Calculated properties

formula; system; theory; remark; result
amorphous Al2O3 with 7.2×10¹⁴ OH/cm²; "reaction MoCl5 → MoCl4* + Cl* at a full inhibitor layer of hexanethiol (bound by HexSH + OH* → C6H13S* + H2O; 4.5 per nm²), less one molecule per cell,, at a gas pressure of 10 Pa, in a 1.11 nm² simulation cell"; transition-state theory on rev-vdW-DF2//r2SCAN+rVV10; "not checked against measurements; in the adsorbed product the ligand only bridges to the surface; one patch of a glass that a learned potential made; the product can fall back, so it assumes a further step that takes 1 s; the slab has a lower form; the top may be a constrained point on the way into the layer; with estimated vibrations"; "log10 of the net rate per site in s⁻¹, ignoring competing reactions (250 °C) -12.4; log10 of the net rate per site in s⁻¹, ignoring competing reactions (400 °C) -12.7; log10 of the net rate per site in s⁻¹, ignoring competing reactions (550 °C) -12.9"
pristine W(110); "reaction Mo(CO)6 → Mo(CO)5* + CO* at a full inhibitor layer of pyrrole (bound by pyrrole → C4H4N* + ½ H2; 4.7 per nm²), at a gas pressure of 10 Pa, in a 1.48 nm² simulation cell"; transition-state theory on r2SCAN+rVV10; "not checked against measurements; an unconfirmed saddle; the inhibitors move aside, over an unknown barrier; with estimated vibrations"; "log10 of the net rate per site in s⁻¹, ignoring competing reactions (150 °C) -14.8; log10 of the net rate per site in s⁻¹, ignoring competing reactions (250 °C) -12.5; log10 of the net rate per site in s⁻¹, ignoring competing reactions (350 °C) -10.9"
w-CoO(0001) with a bridging OH density of 5.7 × 10¹⁴ cm⁻² (Co native oxide model); "reaction MoCl5 → MoCl4* + Cl* at a full inhibitor layer of acetic acid (bound by AcOH + OH* → C2H3O2* + H2O; 5.7 per nm²), at a gas pressure of 10 Pa, in a 1.40 nm² simulation cell"; transition-state theory on HSE06-D3(BJ)//r2SCAN+rVV10; "not checked against measurements; a higher saddle may lie on the way; a surface atom is drawn up, over an unknown barrier; from a constrained structure, not a true saddle; its electronic state is in doubt; the adsorbed precursor is ionized, so this holds only at about one per cell; the constraint may raise the top; with estimated vibrations"; "log10 of the net rate per site in s⁻¹, ignoring competing reactions (250 °C) -24.5; log10 of the net rate per site in s⁻¹, ignoring competing reactions (400 °C) -19.2; log10 of the net rate per site in s⁻¹, ignoring competing reactions (550 °C) -15.8"
bare TiN(100); "reaction MoF6 → MoF5* + F* at a full inhibitor layer of bis(dimethylamino)dimethylsilane (bound by SiMe2(NMe2)2 → SiC4H12N* + C2H6N*; 1.1 per nm²), less one molecule per cell,, 1.78 nm² cell, gas at 10 Pa"; transition-state theory on r2SCAN+rVV10; "not checked against measurements; a higher saddle may lie on the way; the rate leaves out the wait in a deeper state, so may be far too fast; with estimated vibrations"; "log10 of the net rate per site in s⁻¹, ignoring competing reactions (250 °C) 3.6; log10 of the net rate per site in s⁻¹, ignoring competing reactions (400 °C) 4.1; log10 of the net rate per site in s⁻¹, ignoring competing reactions (550 °C) 4.1"